First-principles data

When YTi₆Rh₃ (Cmcm, No. 63) (compare: mixture) is calculated with DFT (PBEsol), the PBEsol band gap is 0.00 eV.
When CaBeO2 (P3121) (compare: mixture) is calculated with DFT (PBEsol), the PBEsol band gap is 5.21 eV.
When lithium phosphide (Fm3̄m, No. 225) (compare: structure) is calculated with DFT (PBEsol), the PBEsol band gap is 1.48 eV.